Calculations on SrPd5 in P6/mmm with vdW-DF-cx (remark: doubtful: it includes the strain energy of another functional's geometry) yield a formation energy of -0.34 eV per atom. Calculations on LaEuRu₄Al₆ in P6/mmm with MACE-MPA-0 (machine-learned potential) yield a formation energy of -0.49 eV per atom. With LDA, we obtain for Ge2BiGaTe5 in P3m1 (remark: doubtful: it includes the strain energy of another functional's geometry) a formation energy of -0.08 eV per atom. Calculations on Fe₉PtNi₂ in P4/mmm with PET-OMat-S (machine-learned potential) yield a formation energy of 0.00 eV per atom. Calculations on Nb₂CN in P4/mmm with PET-OMat-S (machine-learned potential) yield a formation energy of -0.73 eV per atom. Calculations on BaSrRu2O6 in Imm2 with revPBE (remark: doubtful: it includes the strain energy of another functional's geometry) yield a formation energy of -1.60 eV per atom. Calculations on Sn₃Ge₃Si₄ in Imm2 with SCAN (remark: doubtful: it includes the strain energy of another functional's geometry) yield a formation energy of 0.14 eV per atom. With PBEsol, we obtain for TaCoAl in Cmmm a formation energy of -0.20 eV per atom. Calculations on SiGe in P6₃/mmc with SCAN yield a formation energy of 0.44 eV per atom. With MACE-MPA-0 (machine-learned potential), we obtain for Si₃CO₈ in C2 a formation energy of -2.43 eV per atom. Calculations on Sb₂AlP₃ in P6̄m2 with WC yield a formation energy of 0.17 eV per atom. Calculations on Lu₂InGaSe₆ in P3̄m1 with PBEsol (remark: doubtful: it includes the strain energy of another functional's geometry) yield a formation energy of -0.84 eV per atom. With PBE+U, we obtain for BaErFe4O7 in P1 a formation energy of -2.27 eV per atom. With SCAN, we obtain for SnSi₄Ge₅ in R3m (remark: doubtful: it includes the strain energy of another functional's geometry) a formation energy of 0.08 eV per atom. With PBEsol, we obtain for SrZrO2S in P4/mmm a formation energy of -2.76 eV per atom. With PBEsol, we obtain for MgTlGe in P6₃mc a formation energy of 0.11 eV per atom. Calculations on In₃GaNAs₃ in Pm with PET-OMAD-S (machine-learned potential) yield a formation energy of -0.10 eV per atom. Calculations on Ag₅In₃Bi₄ in Pmm2 with revPBE+D3(BJ) (remark: doubtful: it includes the strain energy of another functional's geometry) yield a formation energy of 0.09 eV per atom. Calculations on Mg₅SnO₆ in C2/m with SevenNet-0 (machine-learned potential) yield a formation energy of -2.28 eV per atom. Calculations on Pb₃Si in R3m with optB86b-vdW yield a formation energy of 0.45 eV per atom. With SevenNet-l3i5 (machine-learned potential), we obtain for NbSnSSe₃ in P3m1 (remark: doubtful: it includes the strain energy of another functional's geometry) a formation energy of -0.45 eV per atom. With LDA, we obtain for Hg₂PCl in R3m a formation energy of -0.23 eV per atom. Calculations on Sc₂LuAlO₆ in P6̄m2 with MACE-MPA-0 (machine-learned potential) yield a formation energy of -3.44 eV per atom. With PBE, we obtain for Cu3N in P6322 a formation energy of 0.46 eV per atom. Measurements on Cu3N (Pm-3m) find a formation enthalpy of 75 kJ/mol (298 K). Calculations on Al₇N₂P₃As₂ in Cm with LDA yield a formation energy of -0.71 eV per atom. Calculations on Cd₅Be₂S₇ in R3m with PET-OMat-S (machine-learned potential) yield a formation energy of -0.64 eV per atom. Calculations on HfZrSnSe6 in P3m1 with r²SCAN+D3(BJ) yield a formation energy of -1.19 eV per atom. Calculations on SnSi₂ in I4/mmm with PBEsol yield a formation energy of 0.30 eV per atom. With PBE, we obtain for Ga₂SbAs in P3m1 (P3m1 order with 38% unlike pairs) (remark: doubtful: it includes the strain energy of another functional's geometry) a formation energy of -0.20 eV per atom. With rVV10, we obtain for HfPtSe₄ in P2/m a formation energy of -0.74 eV per atom. Calculations on CoIr2 in P-3m1 with SevenNet-0 (machine-learned potential) yield a formation energy of 0.02 eV per atom. Calculations on T1-phase sodium niobate with MACE-MPA-0 (machine-learned potential) yield a formation energy of -2.57 eV per atom. Experiment gives NaNbO3 (orthorhombic, Pbcm) a formation enthalpy of -1287 kJ/mol (298 K).